DFT results

When TaVO5 (P2/m, monoclinic) is calculated with HSE06, the calculated electronic band gap is 2.23 eV.

When HfZr3O8 (Amm2) is calculated with PBE0@PBE, the calculated electronic band gap is 6.89 eV.